At the PBEsol+DMFT level, Cu3VY2 in R-3m shows a maximum PM-phase persistent d-shell moment of 2.882 Bohr magnetons and a highest instantaneous on-site magnetic moment of the d electrons of 3.208 Bohr magnetons.